| crystal | space group | case | functional | remark | result |
|---|---|---|---|---|---|
| a free-standing (111) film of 5 cation layers cut from monoclinic (P21/c) ZrO2 | - | with 2 × (O replaced by NH) on each face per 49 Å² cell | LDA on r²SCAN+rVV10 geometries | not checked against measurements | E_surf (mean of both faces, relative to the crystal and free NH3 and H2O at 0 K) 2.09 J m-2; energy above the monoclinic bulk (space group P21/c), with NH₃ and H₂O referenced to the free molecules at 0 K 645.3 meV per cation; ΔE per O → NH substitution vs. the bare slab (NH₃ in, H₂O out, negative if favorable) 0.884 eV |
| m-HfO₂ (011) slab in vacuum (P21/c, 8 cation layers) | - | in-plane lattice relaxed, with areas as cut, bare | PBEsol on r²SCAN+rVV10 geometries | not checked against measurements | E_surf (mean of both faces) 1.61 J m-2; ΔE vs. bulk monoclinic (P21/c) 468.8 meV per cation; size of the vacuum-level shift from one face to the other 0.01 eV |
| unsupported 6-cation-layer (111) slab cleaved from ferroelectric o-Hf₀.₅Zr₀.₅O₂ (Pca21) | - | polar axis c, Hf and Zr in alternate planes, with 1 × (OH⁻ added on the positive face and H⁺ added on the negative face) per 45 Å² cell | one-shot HSE06 on r²SCAN+rVV10 orbitals and geometries | not checked against measurements | E_surf (mean of both faces, relative to the crystal and free H2O at 0 K) 0.95 J m-2; E − E_ref (ref.: bulk monoclinic P21/c with isolated H₂O at 0 K) 289.7 meV per cation; total energy of the corresponding bulk phase relative to the bulk m-phase (P21/c) 66.1 meV per cation; E(products) − E(reactants) per pair of charges put on the faces when the bare slab takes up H₂O -2.123 eV |
| NiSi (111) surface | Pnma, orthorhombic | outer planes as cut: Si/Si/Ni/Si at depths of 0.0/0.1/0.2/0.4 Å, axes: 5.2 × 3.4 × 5.6 Å | RPBE//rev-vdW-DF2 | not checked against measurements | E_surf (at mid-range chemical potentials) 1.68 J m-2 |
| suspended 6-cation-layer-thick TiO₂ membrane cut parallel to the (001) plane of anatase (I41/amd) | - | in-plane lattice relaxed, with areas as cut, bare | one-shot HSE06 on r²SCAN+rVV10 orbitals and geometries | not checked against measurements | E_surf (mean of both faces) 0.86 J m-2 |
| a free-standing (101) film of 6 cation layers cut from rutile (P42/mnm) SnO2 | - | at +2% biaxial strain, bare | r²SCAN+rVV10 | not checked against measurements | E_surf (mean of both faces, relative to the equally strained crystal) 1.96 J m-2; energy relative to the bulk rutile (P42/mnm) phase without strain 606.1 meV per cation; energy of the equally strained crystal that it was cut from relative to the bulk rutile (P42/mnm) phase without strain 28.5 meV per cation; size of the vacuum-level shift from one face to the other 0.00 eV |